| compound | space group | system | functional | remark | result |
|---|---|---|---|---|---|
| Ba4Sr8MgIn3 | I4mm | - | HSE06 | - | calculated band gap 0.00 eV |
| cubic TiNbMoCo | F-43m | Nb_Co^{0} center, supercell size: 32 atoms, reference: pure elements | PBEsol | - | formation energy E_f 0.99 eV |
| monoclinic BaAu3Ge | C2/m | Sb_Ge center, 1 of 6 replaced | r2SCAN | - | electronic density of states near the Fermi level (within about 0.4 eV) 0.371 states/eV per atom |
| C15 TaV2 | Fd-3m | Nb_V center, 1 of 16 replaced | LDA | - | electronic density of states near the Fermi level (within about 0.4 eV) 1.238 states/eV per atom |
| triclinic MgHg2O3 | P1 | - | r2SCAN+D3(BJ) | - | hole eff. mass (directional harmonic avg.) 1.613 m_0 |
| PbO2 | Pnma | Nb substituting for Pb, 1 in 8 | vdW-DF-cx | doubtful: it includes the strain energy of another functional's geometry | ΔE_sub -7.06 eV |
| Y3CTe | Cmcm | (110) surface, 14.6 Å film | HISS | doubtful: it includes the strain energy of another functional's geometry | surface energy per unit area 1.14 J m-2 |
| monoclinic LaCO | C2/m | (010) facet, 7.9 Å thick | HSE06+D3(BJ) | - | calculated band gap 4.23 eV |
| rhombohedral RbNaTlBi | R3m | (11-20) facet, 10.6 Å thick | LDA | - | electron affinity 2.18 eV |
| orthorhombic ordered AlAs0.6Sb0.4 | Imm2 | (010) facet, 10.4 Å thick | HSE06 | - | surface energy per unit area 0.65 J m-2 |
| trigonal V3Mo5N8 | P-3m1 | neutral vanadium-on-molybdenum antisite defect (site 2 of 3), 32-atom simulation cell | HSE06 | - | electronic density of states near the Fermi level (within about 0.4 eV) 0.386 states/eV per atom |
| ScGaAl8N10 | Cm | - | r2SCAN | - | average electron effective mass 0.48 m_0 |
| tetragonal Y2BiPS2 | P-4m2 | - | r2SCAN | - | V/N 22.3 Å3/atom |
| Ga2GeSe | I-42d | (110) surface, 10.1 Å film | vdW-DF-cx | - | electron affinity 3.94 eV |
| rhombohedral MgPtO3 | R3c | - | optB88-vdW | - | calculated band gap 1.29 eV |
| rhombohedral Ca3Pt8In | R3m | Zn_In center, 1 of 4 replaced | r2SCAN | - | electronic density of states near the Fermi level (within about 0.4 eV) 0.441 states/eV per atom |
| triclinic ordered Hg0.25Zn0.75Te | P1 | Se_Te center (site 4 of 4), 1 of 16 replaced | LDA | doubtful: it includes the strain energy of another functional's geometry | ΔE_sub -0.23 eV |
| triclinic SiSbTe2S | P1 | - | rev-vdW-DF2 | - | average electron effective mass 0.16 m_0 |
| tetragonal LiYF4 | I41/a | (001) facet, 8.0 Å thick | HSE06 | - | electron affinity 1.36 eV |
| cubic Ba2WInO6 | Fm-3m | - | r2SCAN | - | electronic density of states near the Fermi level (within about 0.4 eV) 0.588 states/eV per atom |
| monoclinic ScAl2B3N6 | Cm | v_B^{0} center (site 2 of 3), supercell size: 36 atoms, reference: pure elements | PET-OMat-S (machine-learned potential) | - | formation energy E_f 3.90 eV |
| monoclinic Ga4AlP4Sb | Cm | - | PBEsol | - | V/N 21.7 Å3/atom |
| FePt2Ni2 | R3m | (11-20) surface, 6.6 Å film | r2SCAN | - | net spin moment 1.15 Bohr magnetons per atom |
| tetragonal TiAu2 | I4/mmm | - | HSE06 | - | electronic density of states near the Fermi level (within about 0.2 eV) 0.318 states/eV per atom; spin polarization near E_F 33.42 %; largest on-site spin moment 0.706 Bohr magnetons |
| Ca5MgGa2 | Fmmm | - | PBEsol | - | electronic density of states near the Fermi level (within about 0.4 eV) 0.897 states/eV per atom |
| Co2WSi2 | I4/mmm | (100) surface, 3.5 Å film | HSE06 | doubtful: it includes the strain energy of another functional's geometry | surface energy per unit area 1.74 J m-2 |
| rhombohedral PtNi6 | R-3m | (11-20) facet, 3.8 Å thick | PBEsol | - | electronic density of states near the Fermi level (within about 0.2 eV) 1.753 states/eV per atom; spin polarization near E_F -74.40 %; largest on-site spin moment 0.875 Bohr magnetons |
| monoclinic HgPb2Br4 | C2/m | v_Pb^{0} center, supercell size: 35 atoms, reference: pure elements | PBEsol | - | formation energy E_f 1.51 eV |
| ilmenite-type MgSiO3 | - | Cr_Mg center, 1 of 8 replaced | HSE06 | - | calculated E_gap (HOMO-LUMO) 3.420 eV; total spin magnetic moment of the cell 4 Bohr magnetons; largest on-site spin moment 3.659 Bohr magnetons |
| orthorhombic In8P5As2Sb | Amm2 | - | PBEsol | - | bulk modulus K 59 GPa |
| monoclinic CuAgCdSiS2Te2 | C2 | - | WC | doubtful: it includes the strain energy of another functional's geometry | ΔH_mix relative to Cu2CdSiS2Te2 (Fmm2) and Ag2CdSiS2Te2 (Fmm2) -0.855 meV/atom |
| PbTe | Cmcm | Bi substituting for Te, 1 in 16 | PBEsol | - | ΔE_sub 1.11 eV |